Simulation summary

Crystal, Space group, Case, Theory, Result
triclinic CdZnP8, P-1, -, PET-MAD-S 1.6 (machine-learned potential), E_form -0.1 eV per atom
monoclinic cobalt digermanide, C2/m, +3% biaxial strain in the (001) plane, r2SCAN, d_max from Co to its first coordination shell 2.581 Å; strain component in the direction normal to (001) -2.666 %